DFT results

Rb$_2$CaCuF$_6$ (space group P4/mmm); r²SCAN+U; shortest Cu–F bond length 1.95 Å; shortest Ca–F bond length 2.22 Å; shortest Rb–F bond length 2.95 Å